First-principles data

KRb4CuO2Se in P4/mmm; r2SCAN; wavenumber of the lowest-lying optical phonon at the Brillouin zone centre (negative if imaginary) 32.75 cm⁻¹
CaRhO$_{6}$Cl in P312; r2SCAN; static dielectric constant 14.9
TlHIBr in Ima2; MACE-MPA-0 (machine-learned potential); E$_{form}$ -0.61 eV/atom
Pd4InGaAl4 in No. 12; r2SCAN; volume per atom 16.7 Å³/atom